Computed values

Crystal; Space group; Case; Theory; Work function [eV]
NbS2; R-3m; (0001) surface, ending in S over Nb; r²SCAN+rVV10; 5.48